regular silicon-silicon bond near the interface of SiO2 on Si(001), 0.2 Å into the amorphous SiO2 from interface 2, total charge 0, reaction: Si-Si + H2 → Si-H + H-Si
functional: r2SCAN+rVV10
remark: one path at one site in one model; a route with other bond changes is lower; not checked against measurements
transition-state energy relative to the isolated neutral site and gas-phase H2: 2.61 eV

a regular As-As bond near the interface of Al2O3 on As-terminated In0.5Ga0.5As(001), 1.2 Å into the In0.5Ga0.5As from interface 2, the lower As-terminated (001) face of In0.5Ga0.5As against Al2O3, total charge 0, reaction: As-As + H2 → As-H + H-As
functional: RPBE
remark: one path at one site in one model; a higher saddle may be missing; more than one step, with one saddle converged; not checked against measurements
transition-state energy relative to the isolated neutral site and gas-phase H2: 1.51 eV

O vacancy near the amorphous Al2O3/amorphous In3GaZn2O8 interface, 0.6 Å into the amorphous In3GaZn2O8 from interface 2, total charge 0, reaction: the O vacancy + H2 → 2 H on its cations
functional: RPBE
remark: one path at one site in one model; more than one step, with one saddle converged; a lower spin state wasn't relaxed; not checked against measurements
transition-state energy relative to the isolated neutral site and gas-phase H2: 1.43 eV